Crystal, Space group, Functional, Result
ClCs3O4Te, "P-43m, No. 215", HSE, calculated least direct gap 4.91 eV; calculated band gap with spin-orbit coupling 4.86 eV; calculated least direct gap with spin-orbit coupling 4.86 eV
FeMnO8P2, "Pmn2_1, No. 31", HSE, calculated least direct gap 3.05 eV